Calculated properties

InGaZnO4 in the amorphous state, O atom (bonded to 2 In, 1 Ga and 1 Zn; 3.11 Å from the defect) at an O vacancy with one H 2.3 Å away (charge -1; as H on metal; the missing O was bonded to 3 In and 1 Ga; the metals nearest to the vacant site are In at 1.9 Å, In at 1.9 Å, Ga at 2.1 Å, In at 2.6 Å and Ga at 3.6 Å) by DFT-r2SCAN (remark: such values missed their lab check; a learned potential made the glass; it may ionize in a larger cell; metals trap two of the electrons, and in HSE06 such forms are almost never as stable as charge +1; the sign means little, as η is near 1) → quadrupole coupling C_Q of ¹⁷O -1.02 MHz, field-gradient asymmetry η 1